- RhH(CO)₄ on O-precovered Rh(111) (7.9 O/nm²), 1.01 nm² cell: rev-vdW-DF2 (remark: a ligand is bound by another atom than usual; the layer rearranges into a higher form than its reference, and a lower one may exist; an adsorbed state may be short-lived; it may split as it lands; the search may have missed a lower arrangement of the layer) Rh-H bond length within the adsorbate 1.80 Å